Calculated properties

compound  system  theory  minimum interatomic distance between Cl of the adsorbed molecule and Ru of the substrate surface [Å]  net Bader charge of the adsorbed molecule [e]
1 ML H(fcc)/Ru(0001)  HfCl4 adsorbed, 1.01 nm² supercell  r2SCAN+rVV10  3.91  -0.02